Calculated properties

| Compound | Symmetry | Theory | Remark | E_form [eV atom⁻¹] |
|---|---|---|---|---|
| zinc lead sulfide (Zn3PbS4) | Pm-3m, no. 221 | HSE06 | doubtful: it includes the strain energy of another functional's geometry | -0.42 |